Mg2AuAs (No. 38) was studied in DFT (r2SCAN), where its incompressibility equals 74 GPa.